DFT results

PBEsol predicts that alpha-PbO2-type SnO2 in Pbcn (-2.25% uniaxial strain along [100], other dimensions held) has an energy relative to the unstrained cell of 4.915 meV/atom and a uniaxial stress, positive in tension of -5.881 GPa.
PET-OMat-S (machine-learned potential) predicts that NiMo$_{2}$ intermetallic in Fm-3m (remark: without LO-TO splitting) has a highest zone-center phonon frequency of 193 cm-1.